DFT results

## GaMe3 adsorbed on bare monoclinic ZrO2(-111), molecular adsorbate, areal density 0.75 nm⁻²
r2SCAN+rVV10 results
shortest C(adsorbate)-Zr(surface) bond length: 2.90 Å
shortest Ga(adsorbate)-O(surface) bond length: 2.01 Å
largest adsorption-induced change in Ga-C bond length: 0.045 Å